Computed values

[ωB97M-V//ωB97X-D3(BJ)] the gas-phase dissociation SiCl2(OiPr)⁻ → SiCl(OiPr)⁻ + Cl (remark: not checked against measurements): dissociation energy D_0 = 4.94 eV
[ωB97M-V//ωB97X-D3(BJ)] gaseous GeMe3(OCH2CF3), name: trimethyl(2,2,2-trifluoroethoxy)germane (remark: not checked against measurements; the ion is at best metastable; a dipole-bound anion wouldn't show in this basis): electron affinity (adiabatic) = -0.73 eV
[ωB97M-V//ωB97X-D3(BJ)] H-atom loss on electron ionization of gaseous GaH2F (products: GaHF⁺ + H + 2 e⁻) (remark: not checked against measurements): 0 K thermochemical threshold energy = 11.23 eV
[HSE06 on r2SCAN geometries] amorphous Ga-Zn oxide (Ga:Zn = 1:1), O atom (bonded to 2 Ga and 2 Zn; 3.93 Å from the defect) at interstitial H (charge -1; as a hydroxyl; nearest metals Zn at 2.5 Å, Ga at 2.6 Å, Zn at 2.6 Å, Zn at 2.6 Å and Zn at 2.6 Å) (remark: such values missed their lab check; a learned potential made the glass; it may ionize in a larger cell; metals trap two of the electrons, and in HSE06 such forms are almost never as stable as charge +1; includes a lasting rearrangement of the glass): ¹⁷O quadrupole coupling constant (C_Q) = 3.28 MHz
[r2SCAN + T-matrix and Boltzmann transport] zinc-blende GeSi [F-43m], Mg on Si's site, ordered model, charge -2, no free-carrier scattering, 1e20 defects/cm³, 300 K, relaxation-time approximation (remark: this method missed its lab check on dopants that give free carriers; the change in the bonds probably reaches beyond the atoms calculated; the real, disordered material conducts heat much less well): 50% accumulation frequency of the lattice thermal conductivity = 1.5 THz, phonon mean free path (MFP) at which cumulative κ reaches 50% of the total = 700 nm
[r2SCAN+rVV10] wurtzite GaN with In on 33.3% of the cation sites, (0001) film at -1% biaxial strain, one quasi-random Ga32In16N48 cell, uniform polarization reversal through the layered hexagonal structure (remark: not checked against measurements): transition-state energy for polarization switching, relative to the initial polar state = 568.7 meV per formula unit, energy of the switched state relative to the initial state, with the dopant sites unchanged = 0.2 meV per formula unit, ½ΔP on switching, c-axis component = 128.2 μC/cm2
[r2SCAN+rVV10//rev-vdW-DF2] bond-breaking step that turns adsorbed CHNH2 into adsorbed CNH2 plus hydrogen adatom on N/Ti-terminated TiN(100) (remark: not checked against measurements): ΔrE for separately adsorbed species = 1.18 eV
[r2SCAN+rVV10] fluorinated rutile-type SnO2(110) bearing 4.7 terminal and 4.7 bridging F per nm², following O-to-F exchange of 2.3 O/nm² (2 F per O), reaction O(surface) + F2(g) → 2 F(surface) + 1/2 O2(g), 1.29 nm² supercell (remark: not checked against measurements; a rebuilt layer, which a real surface needn't reach; sensitive to the slab's thickness): cumulative average reaction energy up to this coverage, starting from zero = -3.37 eV